First-principles data

When VMo<sub>2</sub> in I4/mmm is calculated with PET-OMat-S (machine-learned potential), the average volume per atom is 15 Å³/atom.

When CoPt<sub>4</sub> in I4/m is calculated with HSE06 hybrid DFT, the density of states within about 0.2 eV of the Fermi energy is 0.425 states/eV per atom, the spin polarization around the Fermi energy is -39.06 % and the maximum site-projected spin moment is 2.467 μB.

We ran PET-OMat-S (machine-learned potential) on a Fe<sub>Mn</sub> center in TiW<sub>2</sub>Mn in F-43m (sublattice concentration 1/8) and found that its ΔE<sub>sub</sub> is 0.2 eV.

When Sr<sub>3</sub>Zn<sub>6</sub>Al<sub>3</sub>SiGe<sub>2</sub> in C2 is calculated with r2SCAN meta-GGA, the average volume per atom is 20 Å³/atom.

When a two-dimensional (2D) nanosheet of PtS<sub>2</sub>Cl<sub>2</sub> in C2/m (3 monolayers) is calculated with r2SCAN+rVV10, the IP is 7.0 eV.

We ran MS1 on the (110) surface of Ba<sub>2</sub>AuP in Fm-3m (13.8 Å thick) and found that its IP is 2.9 eV.

We ran HSE06 hybrid DFT on the neutral point defect Ni_Ir in Ru4IrNiAl4 in #99 (40-site supercell, all Δμ = 0 relative to the elemental phases) (remark: doubtful: it includes the strain energy of another functional's geometry) and found that its E<sub>form</sub> is 0.5 eV.

We ran r2SCAN meta-GGA on the (10-10) surface of Ta<sub>2</sub>NbC<sub>3</sub> in P-3m1 (5.4 Å thick) and found that its surface energy is 3.3 J/m^2.

We ran HSE06 hybrid DFT on a neutral Au vacancy (next to 3 Au, 2 Mg and 7 Pd) in Mg2Pd5Au5 in C2/m (36-atom cell) and found that its density of states within about 0.4 eV of the Fermi energy is 0.260 states/eV per atom.

When a Cu<sub>Ca</sub><sup>0</sup> center in Ca<sub>2</sub>Cu<sub>2</sub>PAs in P-6m2 (24-atom host supercell) is calculated with rev-vdW-DF2, the density of states within about 0.4 eV of the Fermi energy is 0.143 states/eV per atom.

When the (100) surface of Mn<sub>5</sub>Al in Cmmm (3.9 Å thick) is calculated with HSE06 hybrid DFT, the net spin moment is 3.2 μ_B/atom.

When Zn<sub>3</sub>CdTa<sub>2</sub>N<sub>6</sub> in C2 is calculated with HSE06 hybrid DFT, the calculated band gap is 2.5 eV.

When Zr substituting for Ca in CaPt2In in P63/mmc (1 in 8) is calculated with r2SCAN meta-GGA, the unit cell dimension a is 4.548 Å, the c-axis length is 8.998 Å, the average distance from the dopant site to its 8 nearest neighbors is 2.894 Å and the relative variation of the volume per atom is -0.803 %.

We ran GGA-PBEsol on a V<sub>Sb</sub><sup>0</sup> center (4-fold site) in Sr<sub>2</sub>Ir<sub>4</sub>SnSb<sub>3</sub> in P-4m2 (30 atoms per supercell, pure elements as reference) and found that its E<sub>form</sub> is 2.9 eV.

When a (101) film of PdAuAl4 (about 14 Å thick ({111} on the underlying cubic axes), with In for the outermost Al) is calculated with optB86b-vdW, the density of states within about 0.2 eV of the Fermi energy is 0.389 states/eV per atom.

When the (110) surface of RhNi<sub>4</sub> in I4/m (4.0 Å thick) is calculated with PBEsol+SOC, the surface energy is 2.8 J/m^2.